DFT results

* aqueous cleavage of the Ge-O bond of Ge(OH)3-OSiH3 (a cluster model of SiGe's oxide) by oxalic acid, 3 added explicit waters, c(etchant) = 1 mol/L, along the associative path: r²SCAN-D4/SMD//B3LYP-D4 (remark: this method missed its lab check) G(INT3, adduct) − G(separated reactants) at 25 °C -8.7 kJ/mol, Gibbs free energy of the fourth intermediate (adduct) relative to the separated reactants at 25 °C -4.1 kJ/mol, relative Gibbs energy of TS5 (H transfer, 25 °C, separated reactants = 0) 9.9 kJ/mol, ΔG for forming the fifth intermediate, an adduct, from the separate reactants at 25 °C 12.3 kJ/mol, free energy of the sixth intermediate, an adduct, with respect to the isolated reactants at 25 °C 25.0 kJ/mol, Gibbs free energy of the Ge–O-cleavage TS7 relative to the free reactants at 25 °C 27.4 kJ/mol